- bare Mo(110), phenol adsorbed, 1.12 nm² cell, gas at 10 Pa: transition-state theory on optB88-vdW//r2SCAN+rVV10 (remark: not checked against measurements) log10 of the equilibrium fractional coverage of the molecular (non-dissociated) precursor state at 250 °C, ignoring its reactions 0.0
- H-free amorphous silicon oxycarbide with 9 at.% C (Si42C10O64 model), reaction Si-C + H2 → Si-H + H-C of one molecule with one Si-C bond, r(Si–C) = 2.05 Å, one bond selected for low ETS, attacked Si CN = 2 (O) + 2 (C), leaving C CN = 4 (Si), θ(Si–C–Si) = 100°/101°/113° to this bond: transition-state theory on r2SCAN+rVV10 (remark: not checked against measurements; the glass is a bond-switching model; other bonds change too; no tunnelling or back reaction) common logarithm of the preexponential factor A in s⁻¹ (T = 900 °C, zero-point contribution included) 7.9
- InGaZnO4 in a low-density amorphous state at 5.24 g/cm³, interstitial H (charge 0; as H on metal; nearest metals Zn at 1.8 Å, In at 2.7 Å, In at 3.0 Å, Zn at 3.4 Å and Zn at 3.5 Å): DFT (r2SCAN) (remark: not checked against measurements; a learned potential made the glass; this form is never the stable one in HSE06) overall ESR hyperfine broadening from In, Ga and H nuclei (standard deviation σ) 21.3 mT, residual In, Ga and H hyperfine-induced ESR width without the dominant nucleus (SD of the full spectrum about its centre) 9.1 mT, spin participation ratio (as a fraction of a cell of about 170 atoms) 0.028
- removal of NH2 from gaseous Sb(NH2)3 to leave Sb(NH2)2: PBE0-D3(BJ)//ωB97X-D3(BJ) (remark: not checked against measurements) BDE at 0 K 2.82 eV
- surface decomposition of CH3CH2CH2* to CH3CHCH2* + H* on the Al termination of θ-CuAl2(001): harmonic transition-state theory on rev-vdW-DF2 (remark: this method missed its lab check on barriers) log10 of the rate constant of the forward reaction in s⁻¹ at 200 °C 2.8, log10 of the rate constant of the forward reaction in s⁻¹ at 300 °C 4.6, log10 of the rate constant of the forward reaction in s⁻¹ at 400 °C 5.8, lg(k_rev/s⁻¹) at 300 °C, site-normalised, unit coverages 6.0
- the reaction CH3C(C)O* + O* → CH2C(C)O* + OH* on Ru(10-15): harmonic transition-state theory on rev-vdW-DF2 (remark: this method missed its lab check on barriers) log10 of the forward rate constant in s⁻¹ at 200 °C, per site at unit coverages 0.1, log10 of the forward rate constant in s⁻¹ at 300 °C, per site at unit coverages 2.3, log10 of the forward rate constant in s⁻¹ at 400 °C, per site at unit coverages 3.8, lg(k_rev/s⁻¹) at 300 °C, site-normalised, unit coverages 2.7
- threefold-coordinated Ge defect (bonded to three Ge) to which Cl is added, near the interface of Al2O3 on (001)-oriented Ge, d = 0.5 Å into Ge, interface 2: lower Ge(001)/Al2O3: hybrid DFT (HSE06) (remark: one site in one model) total spin magnetic moment (q = 0) 0.00 μB, nearest-neighbor distance of the Cl atom, to Ge, charge state 0 2.156 Å, IAO partial charge on Cl (charge state 0) -0.16 e
- bare (110) face of tungsten, reaction Hf(NMe2)4 → C8H23HfN4* + H* (by C-H scission; Hf(NMe2)4 = tetrakis(dimethylamido)hafnium) at a full inhibitor layer of pyrrole (bound by pyrrole → C4H4N* + ½ H2; 4.7 per nm²), 1.48 nm² surface unit cell: optB88-vdW//r2SCAN+rVV10 (remark: not checked against measurements; an unconfirmed saddle) ETS − E(separated reactants) 0.82 eV, activation energy from the adsorbed state 2.10 eV, change in transition-state energy due to the inhibitor (inhibited − uninhibited, most favorable site on each) 3.75 eV
- HfO2 in the tetragonal P42/nmc structure with Er replacing 18.8% of the cations, charge-balanced by vacancies on 4.69% of the O sites, no applied stress, one SQS realization with cell contents Hf26Er6O61: DFT (r2SCAN) (remark: the same calculation in r2SCAN+rVV10 missed its lab check; the polar phase is strongly distorted; the tetragonal cell is distorted, and is tetragonal only on average; nearer to cubic than to tetragonal) energy referenced to the polar Pca21 structure -44.8 meV per formula unit
- CH3OH adsorbed on Co(0001): detailed balance with unit sticking on r2SCAN+rVV10//rev-vdW-DF2 (remark: the same calculation in rev-vdW-DF2 missed its lab check on binding energies) common logarithm of the desorption rate coefficient k_des in s⁻¹ at 200 °C 9.1, common logarithm of the desorption rate coefficient k_des in s⁻¹ at 300 °C 10.2, common logarithm of the desorption rate coefficient k_des in s⁻¹ at 400 °C 10.9
- unsupported (112) nanosheet comprising 8 cationic layers of t-Hf0.5Zr0.5O2 (P42/nmc), indexed on a 3.6 × 3.6 × 5.2 Å cell, Hf and Zr in alternate planes, in-plane lattice relaxed, with areas as cut, bare: one-shot HSE06 on r2SCAN+rVV10 orbitals and geometries (remark: not checked against measurements; the film left that phase as it relaxed, and what it became depends on the search; the k-mesh can miss a band edge) ionization energy averaged over both surfaces 6.69 eV, Eea averaged over the two sides 1.42 eV, theoretical band gap (counting any surface states) 5.3 eV
- reaction CuI* + Al* → AlI* + Cu* on Cu(111): harmonic transition-state theory on optB88-vdW//rev-vdW-DF2 (remark: the same calculation in rev-vdW-DF2 missed its lab check on barriers; close to its periodic image, so may depend on the cell's size) lg(k_rev/s⁻¹) at 300 °C, site-normalised, unit coverages 11.3
- reaction IrF2* + H* → IrF* + HF* on Ir(211) precovered with 3.7 N per nm², 1.09 nm² surface supercell: harmonic transition-state theory on rev-vdW-DF2 (remark: this method missed its lab check on clean surfaces' barriers; an adsorbed state may be short-lived) log10 of the forward rate constant in s⁻¹ at 200 °C, per site at unit coverages 11.2, log10 of the forward rate constant in s⁻¹ at 300 °C, per site at unit coverages 11.5, log10 of the forward rate constant in s⁻¹ at 400 °C, per site at unit coverages 11.7
- Rh (metallic rhodium) (Fm-3m), step edge parallel to [010] between (100) terraces, unreconstructed, monatomic height: LDA on rescaled PBEsol geometries (remark: the same calculation in r2SCAN+rVV10 missed its lab check) ratio of this step's formation energy per unit length to that of the step along [011] 1.45, line energy of an isolated step (extrapolated from terraces 5.7 to 13.2 Å wide) 132.5 meV/Å
- diamond cubic elemental silicon (Fd-3m), (S_Si–B_Si) defect complex, charge 0, spin 1/2, about C3v symmetry, nucleus: B with 3 Si at 2.02 Å, part of the defect and with the most spin: PBEsol on HSE06 geometries (remark: probably depends on the cell's size) isotropic ¹¹B hyperfine coupling constant 19.6 MHz, axial part b of the boron-11 hyperfine tensor (where A∥ = a + 2b) 8.88 MHz, ¹¹B quadrupolar coupling constant CQ 3.24 MHz, spin density integrated over the atom's Voronoi cell 0.173 electrons
- alpha-quartz silicon(IV) oxide (P3_221), Pt_Si center, charge 0, spin 1, about C2 symmetry, nucleus: Si with 4 O at 1.61 to 1.63 Å, 3.17 Å from the atom with the most spin, mean of 2 alike: DD-PBE0 on HSE06 geometries spin density integrated over the atom's Voronoi cell 0.000 electrons